GaAl3N4 [P-43m], at 10 GPa
functional: r²SCAN
remark: without LO-TO splitting
highest zone-center phonon: 763 cm-1

Y3CoAl3Si2 [P-62m]
functional: PBEsol
remark: without LO-TO splitting
highest zone-center phonon: 345 cm-1

FrCsPb2F6 [Fm-3m], -2.4% biaxial strain in the (111) plane, other dimensions held
functional: r²SCAN
remark: without LO-TO splitting
highest zone-center phonon: 459 cm-1

Heusler ScPt2In
functional: PBEsol
remark: without LO-TO splitting
highest zone-center phonon: 221 cm-1

RbLi2SbBr6 [R-3]
functional: HSE06
remark: without LO-TO splitting
highest zone-center phonon: 257 cm-1

AgHg2GaSe4 [I-42m]
functional: SevenNet-l3i5 (machine-learned potential)
remark: without LO-TO splitting
highest zone-center phonon: 214 cm-1

ordered Zn0.25Hg0.75Se [Amm2]
functional: BEEF-vdW
remark: without LO-TO splitting
highest zone-center phonon: 173 cm-1

NbAu2 [P6/mmm], at 12 GPa
functional: optB88-vdW
remark: without LO-TO splitting
highest zone-center phonon: 191 cm-1

ordered CsNaSe0.5Te0.5 [P4mm]
functional: r²SCAN
remark: without LO-TO splitting
highest zone-center phonon: 180 cm-1

ReAlSi [I4mm]
functional: PBEsol
remark: without LO-TO splitting
highest zone-center phonon: 475 cm-1

Rh3Zn2Sb [P-3m1], +3% uniaxial strain along [11-20]
functional: PET-OMat-S (machine-learned potential)
remark: without LO-TO splitting
highest zone-center phonon: 196 cm-1

Ni2RhAl [P4/mmm]
functional: HISS
remark: doubtful: it relaxed to a cell whose proportions differ from the given one's by over 8%; without LO-TO splitting
highest zone-center phonon: 304 cm-1